r2SCAN predicts that AlAs:Ge (F-43m, N_Ge = 3.4×10²⁰ cm⁻³, 1.56% of Al sites) (without spin-orbit coupling, periodic arrangement of neutral dopant atoms, undoped bulk r2SCAN cell dimensions) (remark: not checked against measurements) has a computed band centre of the majority-spin Ge s impurity band in the band gap above the VBM of 1.67 eV, a computed lower band edge of the majority-spin Ge s defect band within the gap, above EV of 1.39 eV, a computed majority-spin Ge s gap-level top, E − E_VBM of 1.75 eV, an occupation of the in-gap Ge s level in the majority-spin channel of 79 % and a majority-spin Ge s gap-level weight on Ge of 30 %.